Computed values

Compound, Space group, Method, Result
NpInCaCl6, P-31c, HSE06, theoretical E_g^dir 3.85 eV
Ta2Mg3O8, Cmce, r²SCAN, EFG V_zz (Ta) -9.72 ×10²¹ V/m²; EFG asymmetry (Ta) 0.12; unsigned quadrupole coupling constant (QCC) of Ta 745 MHz; highest Ta NQR frequency 159 MHz